Formula	Symmetry	System	Functional	Calculated band gap Eg [eV]	measured
tetragonal MgIr2Ga	P4/mmm, tetragonal	-0.75% biaxial strain in the (100) plane	r2SCAN+rVV10	0.0	-
rhombohedral Ba2AuAs	R-3m, rhombohedral	-	DD-RSH-CAM	1.1	-
orthorhombic Sn3Si6C	Imm2, orthorhombic	at 2 GPa	HSE03	0.0	-
FeAs2	Pnnm	-	HSE06	1.3	band gap 0.22 eV (298 K)